DFT results

PBEsol on HSE06 geometries run on m-ZrO2, N_O-Sc_Zr pair, charge +1, spin 1/2, on the O site with 3 Zr at a mean 2.09 Å, about C1 symmetry, nucleus: Zr with 7 O at 2.04 to 2.29 Å, 3.11 Å from the atom with the most spin (remark: the isotropic part is numerically unsure by about 3 MHz; the isotropic part lacks core polarization) finished: isotropic hyperfine parameter a for zirconium-91 = -20.5 MHz
hybrid DFT (HSE06) run on ordered Hf0.5Zr0.5O2 (space group No. 7), Mg_Hf-W_Hf pair, polar orthorhombic phase, Hf and Zr in alternate (001) planes, charge -2, spin 1, about C1 symmetry, nucleus: Zr with 7 O at 2.07 to 2.31 Å, 3.4 Å from the atom with the most spin (remark: hardly checked against measurements for such a metal; the isotropic part is numerically unsure by about 3 MHz; the isotropic part lacks core polarization) finished: isotropic hyperfine parameter a for zirconium-91 = -5.93 MHz